Computed values

According to HSE, N on P's site next to a vacancy of P in zinc-blende InP (F-43m) (charge 0, spin 1/2, about C1 symmetry, nucleus: In with 3 P at 2.58 to 2.66 Å and 1 In at 3.24 Å, 4.24 Å from the atom with the most spin) (remark: this charge is never the stable one; the isotropic part lacks core polarization) has an isotropic ¹¹⁵In hyperfine coupling a of 807 MHz and an axial ¹¹⁵In hyperfine coupling b (A∥ = a + 2b) of 21.4 MHz.

According to DD-r2SCAN, Al on Ga's site next to Li on Zn's site in InGaZnO4 (P2/m) (with its cations ordered, net spin 1 μB at charge 0 and 0 μB at charge -1) (remark: the pair isn't bound at some charges) has a transition level above valence band (0/-1) of 1.14 eV and a transition level below conduction band (0/-1) of 2.94 eV.